DFT results

[r2SCAN] HfTi2C2 (P-3m1): ρ = 7.56 g/cm³, energy above the convex hull of competing phases = 71 meV/atom, cohesive energy (E_coh) = 7.03 eV/atom, electronic density of states at the Fermi level N(EF) = 0.64 per eV per atom